When a surface Ni atom (bonded to H and 4 Si, and to Si of the adsorbate; 0.2 Å above the adsorbate-free surface's top heavy atom; one of 2 alike) beside intact adsorbed Si2H6 on NiSi(010) (clean surface, Pnma indexing, b = shortest axis) (areal coverage of 0.89 per square nanometer) is calculated with PBEsol ΔSCF on r2SCAN+rVV10 geometries (remark: its lab check passed, but had no case like this; the thin slab distorts; the surface is metastable, as it has a lower form; at best metastable, as a reacted form is lower), the binding energy offset of the nickel 2p3/2 photoemission peak from the substrate's own peak is -0.24 eV.